Computed values

Within r²SCAN, hcp Ru (11-23)[1-100] symmetric tilt grain boundary containing Mo (one solute atom per 0.83 nm²) (remark: not checked against measurements; the host has moments that may be an artifact) is found to have a free-surface segregation energy from a substitutional site in bulk Ru (negative if bound) (solute left where the cleavage finds it) of -0.09 eV.